DFT results

Q: What does HSE06 give for the point defect V_Ru^{×} (site 1 of 2) in TiRu3O8 (titanium ruthenium oxide) [P2/m] (48-atom cell, from the pure elements) (remark: doubtful: it includes the strain energy of another functional's geometry)?
A: The formation energy is 4.91 eV.

Q: What does HSE06 give for the point defect Sb_Ga^{×} (site 2 of 4) in InGa4AlSb6 (indium gallium aluminum antimonide) [Pm] (24-atom cell, from the pure elements) (remark: doubtful: it includes the strain energy of another functional's geometry)?
A: The formation energy is 2.09 eV.

Task: estimate the LDA result for a neutral N interstitial in Sc2Ti2Sn2O [I4/mmm] (35-atom cell, from the pure elements) (remark: doubtful: it includes the strain energy of another functional's geometry).
Answer: formation energy -2.07 eV

Task: estimate the r2SCAN result for the point defect V_Zn^{×} (site 2 of 3) in intermetallic Ag6Zn6Sn [C2/m] (26-atom cell, from the pure elements).
Answer: formation energy 0.64 eV

Q: What does PBEsol give for the point defect V_N^{×} in Ta2MoN3 (tantalum molybdenum nitride) [P-62m] (36-atom cell, from the pure elements)?
A: The formation energy is 2.34 eV.

Task: estimate the optPBE-vdW result for a neutral Co vacancy (site 2 of 3) in La2Co3RuGe4 [P-4m2] (30-atom cell, from the pure elements) (remark: doubtful: it includes the strain energy of another functional's geometry).
Answer: formation energy 0.66 eV

Task: estimate the HSE06 result for a neutral F vacancy (next to 2 Ca) in Cs4CaF5 [I4/m] (30-atom cell, from the pure elements) (remark: doubtful: it includes the strain energy of another functional's geometry).
Answer: formation energy 6.94 eV

Task: estimate the r2SCAN result for the point defect Vac_O^{×} (next to 2 Fe and 4 Mg) in Mg6VFeO8 (magnesium vanadium iron oxide) [P4/mmm] (32-atom cell, from the pure elements) (remark: doubtful: the reference from which the result counts may be unsound).
Answer: formation energy 5.73 eV